{"compound": "RuCp2 adsorbed on Ru(10-15) precovered with 1.8 (Cp) per nm²", "system": "in-plane cell area 1.69 nm²", "method": "r²SCAN+rVV10//rev-vdW-DF2", "remark": "the same calculation in rev-vdW-DF2 missed its lab check on clean surfaces; an adsorbed state may be short-lived; it binds differently on the clean surface", "change in adsorption energy from the clean surface (positive if weaker) [eV]": 1.38}
{"compound": "a-SiO₂ (4.1 OH/nm²)", "system": "F atom (in FXe; bonded to Xe) of reacted XeF2 (split into FXe (on O) and F (on Si)), adsorbed at an areal density of 0.69/nm²", "method": "HSE06 ΔSCF on r²SCAN+rVV10 geometries", "remark": "its lab check passed, but had no case like this; one small patch, and a learned potential made the glass; the surface is metastable, as it has a lower form; other products may be lower; less sure, as electrons probably drifted into a level that the hole pulls down", "core-level F 1s binding energy (from the vacuum level of the adsorbate-free surface, calibrated to one measured line) [eV]": 689.93}
{"compound": "gas-phase oxidative addition Rh(MeCp) + H2 → RhH2(MeCp)", "method": "collision theory for hard spheres 5 Å across", "remark": "not checked against measurements; no saddle was found, and the real rate may be far lower; needs a change of spin, so may be far slower; may be far slower at low pressure", "log10 of an upper bound on the rate constant in cm³ molecule⁻¹ s⁻¹ (100 °C, singlet path, high-pressure limit)": -8.8, "log10 of an upper bound on the rate constant in cm³ molecule⁻¹ s⁻¹ (200 °C, singlet path, high-pressure limit)": -8.8, "log10 of an upper bound on the rate constant in cm³ molecule⁻¹ s⁻¹ (300 °C, singlet path, high-pressure limit)": -8.7, "log10 of an upper bound on the rate constant in cm³ molecule⁻¹ s⁻¹ (400 °C, singlet path, high-pressure limit)": -8.7}
{"compound": "Ir(CH₂CCH₂)* → Ir* + CH₂CCH₂* on the Ir(111) surface", "method": "optB88-vdW//rev-vdW-DF2", "remark": "this method puts whole depositions too far uphill", "reaction energy (each species adsorbed separately) [eV]": 0.17}
{"compound": "Pca2₁ ZrO₂ with 6.25% Si on the cation sites", "system": "(001) film with ε_xx = ε_yy = -2% in the film plane, one Zr₃₀Si₂O₆₄ SQS supercell, homogeneous reversal, former spacer layers carrying the polarization afterwards and former polar layers acting as spacers", "method": "r²SCAN+rVV10", "remark": "this method missed its lab check; the path passes a structure below both polar states; real films switch at far lower fields", "intrinsic coercive field from the path's steepest slope (forward) [MV/cm]": 5.9, "intrinsic coercive field from the path's steepest slope (backward) [MV/cm]": 10.8}
{"compound": "gas-phase dissociative ionization e⁻ + MoEtCl → MoEt⁺ (rearranged) + Cl + 2 e⁻", "method": "PBE0-D3(BJ)//ωB97X-D3(BJ)", "remark": "not checked against measurements", "thermochemical threshold energy at 0 K [eV]": 11.03}
{"compound": "gaseous In(MeCp)", "system": "name: (methylcyclopentadienyl)indium", "method": "PBE0-D3(BJ)//ωB97X-D3(BJ)", "remark": "not checked against measurements; more diffuse functions might bind the anion more; the ion is at best metastable", "adiabatic electron affinity [eV]": -0.10, "anion vertical detachment energy [eV]": 0.17}
{"compound": "the gas-phase dissociative ionization e⁻ + ZnCl2(NHMe2) → ZnCl(NHMe2)⁺ + Cl + 2 e⁻", "method": "ωB97M-V//ωB97X-D3(BJ)", "remark": "not checked against measurements", "thermochemical threshold energy at 0 K [eV]": 10.51}
{"compound": "one Pt atom on unsupported 1H-MoS₂ monolayer at 6% biaxial tensile strain with a closest pair of S vacancies split between the two faces", "system": "at the energy maximum along the penetration reaction coordinate", "method": "r²SCAN+rVV10", "distance from the sheet's mid-plane [Å]": 0.47, "Bader charge of Pt [e]": -0.81, "shortest Pt-Mo distance [Å]": 2.40, "deformation energy of the sheet [eV]": 0.62}
{"compound": "GaAs (gallium arsenide)", "system": "aluminum in an interstitial position (Alᵢ), +3 charge state, 1 × 10²⁰ defects per cm³, at 300 K within the relaxation time approximation, excluding scattering by free carriers", "method": "HSE06 (partly with r²SCAN force constants) + T-matrix and Boltzmann transport", "remark": "the same calculation in r2SCAN missed its lab check on dopants that give free carriers; the defect's scattering is probably a little low", "phonon frequency (below which 50% of the heat is carried) [THz]": 1.3, "phonon mean free path (below which 50% of the heat is carried) [nm]": 400}
{"compound": "hydroxyl-covered (0001) face of alpha-Al₂O₃ bearing 15.3 bridged OH groups per square nanometre", "system": "Ru atom (in C5H5Ru; bonded to 5 C, and to 3 O of the surface) of the adsorbed product of the step O-H* + RuCp2 → O-Ru(C5H5)* + CpH, adsorbed at an areal density of 0.73/nm²", "method": "HSE06 ΔSCF on r²SCAN+rVV10 geometries", "remark": "its lab check passed, but had no case like this; its calibration, in a metal, may not carry over; the product may have lower forms; less sure for a transition metal in a compound", "core-level Ru 3d5/2 binding energy (from the vacuum level of the adsorbate-free surface, calibrated to one measured line) [eV]": 284.58}
{"compound": "trigonal SrAl₂Si₂", "space_group": "P-3m1", "system": "r²SCAN geometry", "method": "r²SCAN + SOC + Boltzmann transport with a constant relaxation time", "remark": "the same calculation in r2SCAN missed its lab check on Hall coefficients for a constant mean free path; the mean Hall coefficient's sign depends on the scattering that is assumed; so anisotropic that a polycrystal's value can lie far from the mean", "ordinary weak-field Hall coefficient at 295 K (negative if electron-like) (field along a) [×10⁻¹⁰ m³/C]": -9.06, "ordinary weak-field Hall coefficient at 295 K (negative if electron-like) (field along c) [×10⁻¹⁰ m³/C]": 9.77, "ordinary weak-field Hall coefficient at 295 K (negative if electron-like) (averaged over directions) [×10⁻¹⁰ m³/C]": -2.78}
{"compound": "amorphous In-Ga-Zn-O (In:Ga:Zn = 5:1:6)", "system": "Zn atom (bonded to 4 O; 3.77 Å from the defect) at an O vacancy holding one H (charge -1; as H on metal; the missing O was bonded to 1 In, 1 Ga and 1 Zn; nearest metals Ga at 1.6 Å, In at 2.2 Å, Zn at 2.9 Å, In at 3.3 Å and In at 3.5 Å)", "method": "r²SCAN", "remark": "such values missed their lab check; a learned potential made the glass; it may ionize in a larger cell; metals trap two of the electrons, and in HSE06 such forms are almost never as stable as charge +1; the sign means little, as η is near 1", "quadrupole coupling C_Q of ⁶⁷Zn [MHz]": 18.7, "field-gradient asymmetry η": 0.91}
{"compound": "gallium zinc oxide (amorphous, 2 Ga per 1 Zn)", "system": "O atom (bonded to 2 Ga and 2 Zn; 3.19 Å from the defect) at an O vacancy (charge +2; the missing O was bonded to 1 Ga and 2 Zn; nearest metals Ga at 1.9 Å, Zn at 2.9 Å, Ga at 2.9 Å, Zn at 3.0 Å and Zn at 3.1 Å)", "method": "HSE06 on r²SCAN geometries", "remark": "such values missed their lab check; a learned potential made the glass", "quadrupole coupling C_Q of ¹⁷O [MHz]": -2.77}
{"compound": "zinc-blende GeSi", "system": "niobium-for-germanium substitution (NbGe), ordered approximant, charge state q = +1, with Nb off-centering, 1 x 10^20 defects per cm³, electron–phonon scattering not included", "method": "HSE06 (partly with r²SCAN force constants) + T-matrix and Boltzmann transport", "remark": "the same calculation in r2SCAN missed its lab check on dopants that give free carriers; from a small supercell, whose images affect the defect strongly; the real, disordered material conducts heat much less well", "lattice thermal conductivity at 300 K (free paths limited by boundaries to 20 nm) [W/(m K)]": 7.44, "lattice thermal conductivity at 300 K (free paths limited by boundaries to 100 nm) [W/(m K)]": 14.3, "lattice thermal conductivity at 300 K (free paths limited by boundaries to 1000 nm) [W/(m K)]": 25.3}
{"compound": "bare W(100)", "system": "one impact of a neutral 25 eV He atom, incident along the normal, on a line that passes 0.81 Å from W at the top and 1.67 Å from W 1.5 Å below the top, slab at 0 K", "method": "r²SCAN+rVV10 on r²SCAN geometries", "remark": "not checked against measurements; one trajectory, not a mean; too near zero to tell its sign", "lasting energy change (of the relaxed slab and whatever left it, at rest, over the untouched slab and the free projectile) [eV]": 0.00}